CHGNet 0.3.0 (machine-learned potential) predicts that cubic tantalum mononitride has a Hill-averaged shear modulus GH of 10.13 GPa, a Hill-averaged Young's modulus of 30.06 GPa, an elastic stiffness c11 of 339.9 GPa, an elastic stiffness c12 of 272.7 GPa, an elastic stiffness c44 of 3.15 GPa and a polycrystalline Poisson's ratio ν (Hill average) of 0.483. Experiment gives TaN (hcp) a Young's modulus of 575.6 GPa.
PBEsol gives rhombohedral Mg1 Ni3 O4 (R-3m) a Hill-averaged shear modulus GH of 95.53 GPa, a Hill-averaged Young's modulus of 248.5 GPa, an elastic stiffness c11 of 330.0 GPa, an elastic stiffness c12 of 140.2 GPa, an elastic stiffness c13 of 156.1 GPa and an elastic stiffness c33 of 306.9 GPa.
PET-OMat-S (machine-learned potential) predicts that Ag6SiMoO8 (R3) has a Hill-averaged shear modulus GH of 11.48 GPa, a Hill-averaged Young's modulus of 31.78 GPa, an elastic stiffness c11 of 54.63 GPa, an elastic stiffness c12 of 31.42 GPa, an elastic stiffness c13 of 48.66 GPa and an elastic stiffness c33 of 81.51 GPa.
PET-OMat-S+D3(BJ) (machine-learned potential) predicts that alpha-aluminum trifluoride has a Hill-averaged shear modulus GH of 62.23 GPa, a Hill-averaged Young's modulus of 122.0 GPa, an elastic stiffness c11 of 106.8 GPa, an elastic stiffness c12 of -43.39 GPa, an elastic stiffness c13 of 30.26 GPa and an elastic stiffness c33 of 170.8 GPa.
LDA predicts that cubic ordered Mg₂Sn₀.₅Si₀.₅O₄ (F-43m) has a Hill-averaged shear modulus GH of 82.83 GPa, a Hill-averaged Young's modulus of 212.9 GPa, an elastic stiffness c11 of 255.0 GPa, an elastic stiffness c12 of 120.2 GPa and an elastic stiffness c44 of 95.09 GPa.
PET-OMat-S (machine-learned potential) predicts that rhombohedral Co3 Ir1 Si4 (R3) has a Hill-averaged shear modulus GH of 96.27 GPa, a Hill-averaged Young's modulus of 252.1 GPa, an elastic stiffness c11 of 342.9 GPa, an elastic stiffness c12 of 156.4 GPa, an elastic stiffness c13 of 147.6 GPa and an elastic stiffness c33 of 396.3 GPa.
PBE gives rhombohedral ordered Sc₀.₈Al₀.₂N (R-3m) a Hill-averaged shear modulus GH of 145.6 GPa, a Hill-averaged Young's modulus of 353.4 GPa, an elastic stiffness c11 of 412.5 GPa, an elastic stiffness c12 of 115.1 GPa and an elastic stiffness c13 of 88.06 GPa.
PBE gives rhombohedral ordered InP₀.₈As₀.₂ (R3m) a Hill-averaged shear modulus GH of 29.89 GPa, a Hill-averaged Young's modulus of 76.31 GPa, an elastic stiffness c11 of 103.0 GPa, an elastic stiffness c12 of 37.04 GPa, an elastic stiffness c13 of 30.59 GPa and an elastic stiffness c33 of 110.1 GPa.